Calculated properties

## the reaction Ni(dmap)2* → Ni(CH3N(CH3)CHCH(CH3)O)(dmap)* + H* on Ni/Si-terminated NiSi(111), dmap: 1-dimethylamino-2-propoxide
RPBE//rev-vdW-DF2 results
remark: this method puts whole depositions too far uphill
reaction energy with each species adsorbed separately: -1.77 eV